crystal & symmetry & case & functional & lowest energy found relative to the nearest-neighbour configuration for defects 4.5 Å apart in charge state 0 [eV] \\
\hline
wurtzite GaN & P63mc & As on N's site next to P on N's site & r²SCAN & -0.09 \\